Formula  System  Theory  Remark  Reactive adsorption energy E_ads vs. gas-phase adsorbate (more negative = stronger binding) [eV]
BuPO3H2 adsorbed on bare W(110)  coverage 0.67 per nm², reacted: split into C4H10PO2 (on W) and OH (on W), 1 P-O bond opened  vdW-DF2  the same calculation in r2SCAN+rVV10 missed its lab check; other products may be lower  -2.82